{"compound": "tetragonal Li₄UO₅", "space_group": "I4/m, #87", "system": "(110) surface, 4.7 Å film", "method": "r2SCAN meta-GGA", "calculated band gap Eg [eV]": 2.32}
{"compound": "orthorhombic Fe₅Ga₃", "space_group": "Cmmm, #65", "method": "DFT-LDA", "magnetization M [μ_B/atom]": 1.17}
{"compound": "monoclinic SnSi₃C", "space_group": "Cm, #8", "method": "r2SCAN meta-GGA", "volume [Å³ per atom]": 17.6}
{"compound": "rhombohedral Au₆CuSn₁₂", "space_group": "R3̄, #148", "method": "TM", "calculated band gap Eg [eV]": 0.00}
{"compound": "orthorhombic BaSrCdAs₂", "space_group": "Cmc2₁, #36", "system": "(010) surface, 8.7 Å film", "method": "MS-PBEl", "E_vac − E_CBM [eV]": 1.59}
{"compound": "Heusler NbNi₂Sn", "system": "(110) surface, 10.8 Å film", "method": "HSE12s", "electronic density of states near the Fermi level (within about 0.2 eV) [states/eV per atom]": 0.387}
{"compound": "tetragonal ordered Cd₀.₂Hg₀.₄Zn₀.₄Se", "space_group": "I4̄m2, #119", "system": "(100) surface, 4.2 Å film", "method": "HSE06 hybrid DFT", "calculated minimum vertical band gap [eV]": 2.311}
{"compound": "YScSe2", "space_group": "P-3m1", "method": "r2SCAN+SOC", "formation enthalpy [eV/atom]": -1.89}
{"compound": "orthorhombic Mn₂VCo₄Ga", "space_group": "Amm2, #38", "method": "r2SCAN meta-GGA", "remark": "doubtful", "electronic density of states near the Fermi level (within about 0.4 eV) [states/eV per atom]": 0.394, "spin polarization near EF [%]": 51.78, "maximum atom-resolved spin moment [μ_B]": 3.377, "mixing energy relative to Mn₃Co₄Ga and V₃Co₄Ga in the I4/mmm structure [meV atom⁻¹]": -66.87}
{"compound": "monoclinic Y₄NiRu₃Ga", "space_group": "Cm, #8", "method": "r2SCAN meta-GGA", "volume [Å³ per atom]": 20.3}
{"compound": "rhombohedral Y₃Sc₂", "space_group": "R3̄m, #166", "system": "(112̄0) surface, 3.4 Å film", "method": "WC", "remark": "doubtful: it includes the strain energy of another functional's geometry", "surface energy per unit area [J/m²]": 1.44}
{"compound": "AgF2", "space_group": "I4/mcm", "method": "PET-MAD-S 1.6 (machine-learned potential)", "formation enthalpy [eV/atom]": -1.32, "measured": "AgF2 (Pbca): formation enthalpy -86 kcal/mol, or -1.24 eV/atom (298 K)"}